Simulation summary

Crystal & Symmetry & Case & Theory & Remark & Result \\
\hline
Ga2Al3P5 & R3m & +2.4% uniaxial strain along [11-20] & DFT-r2SCAN & - & a-axis lattice constant 3.866 Å; lattice constant c 47.12 Å; mass density 3.019 g cm⁻³; average nearest-neighbor distance ⟨d$_{NN}$⟩ 2.366 Å; d$_{min}$(P–first shell) 2.365 Å; maximum distance from P to its first-shell neighbors 2.387 Å \\
NbSnS$_{2}$Se$_{2}$ & C2/m, #12 & - & rVV10 & - & D(E) averaged from about 0.2 eV below to about 0.2 eV above E$_{F}$ 0.411 states/eV per atom; polycrystalline shear modulus in the Voigt-Reuss-Hill approximation 20.65 GPa; isotropic Young's modulus in the Voigt–Reuss–Hill (VRH) scheme 52.22 GPa; isotropic Poisson ratio (VRH) 0.265 \\
CrPd$_{5}$Te & P4/mmm, #123 & - & DFT-r2SCAN & - & E$_{f}$ -0.2 eV atom⁻¹ \\
Mg2HgMnTe4 & P3m1 & - & SCAN & not the ground state & net magnetization 0.6 μB per atom \\